Calculated properties

Calculations on the Σ83 (735)[11-2] symmetric tilt grain boundary in rock-salt HfN with RPBE (remark: not checked against measurements) yield a γGB of 1.755 J/m2.